Calculations on MoRh (P4/mmm) with PBEsol yield a heat of formation of -0.20 eV atom⁻¹. With rev-vdW-DF2, we obtain for Nb3Mo5 (Cmmm, No. 65) a heat of formation of -0.11 eV atom⁻¹. Calculations on scandium oxide (P63/mmc, No. 194) with r²SCAN yield a heat of formation of -3.74 eV atom⁻¹. In the lab, Sc2O3 (Ia-3) shows a formation enthalpy of -455.4 kcal/mol, or -3.95 eV/atom (298 K). Calculations on ScLa (P-6m2, No. 187) with LDA yield a heat of formation of 0.11 eV atom⁻¹.